Computed values

| Crystal | Space group | Case | Functional | Calculated bandgap [eV] |
|---|---|---|---|---|
| GaAlN2 | F-43m | - | HSE06@PBE | 4.07 |
| Pb2ZrSnO6 | P4mm | on the lattice of Pb2ZrTiO6 | r²SCAN | 2.81 |
| InGa5N6 | Cm | -0.5% biaxial strain in the (001) plane | HSE06@PBE | 2.50 |
| SZO | R3m | - | PW91 | 3.47 |
| TaNbO5 | Cm | applied [100]–[010] shear of +2.25% | r²SCAN | 2.59 |
| SnZr2WS8 | P3m1 | - | DFT-LDA | 0.00 |
| GaNbTaO6 | P42nm | under an applied pressure of 7.5 GPa | GGA-PBE | 0.00 |
| Au2V3S6Te | P-62m | - | vdW-DF-cx | 0.00 |
| β-zinc pyrovanadate | C2/m | fixed Zn2As2O7 cell | GGA-PBE | 2.17 |
| CoCu | P2/m | - | GGA-PBE | 0.00 |
| Al4TeSeS2 | P3m1 | - | GW (G0W0 from PBE) | 1.24 |
| Ba2ZrPbO6 | P4/mmm | -0.5% equibiaxial strain in (110) | r²SCAN | 1.60 |